Calculated properties

Co8O9 (P-31m) | r2SCAN+U | volume: 9.6 Å³ per atom
MnReI6 (P-62m) | r2SCAN+U+rVV10 | magnetic moment per atom: 0.00 μ_B/atom